{"formula": "Ca2RhNiZn", "sg": "Imm2", "xc": "HISS", "bulk modulus [GPa]": 68}
{"formula": "triclinic BiSb₃P₄Te₄", "sg": "P1, No. 1", "xc": "HSE06+D3(BJ)", "theoretical band gap [eV]": 0.8}
{"formula": "cubic intermetallic CaCu₅", "sg": "F4̄3m, No. 216", "case": "lattice fixed to that of LaCu₅", "xc": "optB86b-vdW", "density of states within about 0.2 eV of the Fermi level [states/eV per atom]": 0.479}
{"formula": "KLiCdS2", "sg": "P2/c", "xc": "DFT-HSE06", "theoretical smallest direct gap [eV]": 3.025}
{"formula": "cubic CsBaHgSb (cesium barium mercury antimonide)", "sg": "F4̄3m, No. 216", "xc": "MS2", "volume [Å³ per atom]": 40}
{"formula": "monoclinic AsPS₃", "sg": "Pc, No. 7", "xc": "DFT (LDA)", "remark": "doubtful: it relaxed to a cell whose proportions differ from the given one's by over 8%", "energy of mixing from As2S3 and P2S3 in the P21/c structure [meV/atom]": -0.627}
{"formula": "hexagonal intermetallic BaIn₂", "sg": "P6/mmm, No. 191", "xc": "PET-OMat-S (machine-learned potential)", "volume [Å³ per atom]": 37}
{"formula": "GeHfO4", "sg": "P21/c", "xc": "DFT-PBEsol", "bulk modulus [GPa]": 220, "experiment": "GeHfO4 (I41/a): bulk modulus = 242 GPa"}
{"formula": "tetragonal intermetallic Ta₂WTi₂", "sg": "I4mm, No. 107", "xc": "PET-OMat-S (machine-learned potential)", "volume [Å³ per atom]": 17}
{"formula": "monoclinic Ti₂H (titanium hydride)", "sg": "C2/m, No. 12", "xc": "DFT-r2SCAN", "mean distance from the Ti site to its first shell of neighbours [Å]": 2.092}
{"formula": "tetragonal Lu₂S (lutetium sulfide)", "sg": "P4/nmm, No. 129", "xc": "DFT-PBEsol", "elastic constant C33 [GPa]": 95.84, "elastic constant C44 [GPa]": 48.01, "Drude plasma energy (mean over directions) [eV]": 2.979, "Drude plasma energy (in the basal plane) [eV]": 2.988, "Drude plasma energy (along c) [eV]": 2.960, "resistivity times mean free path, ρλ (mean over directions) [10⁻¹⁶ Ω m²]": 23.53}
{"formula": "monoclinic Ti₂W₂C₃ (titanium tungsten carbide)", "sg": "C2/m, No. 12", "xc": "MACE-MPA-0 (machine-learned potential)", "remark": "without LO-TO splitting", "top optical phonon [cm⁻¹]": 681}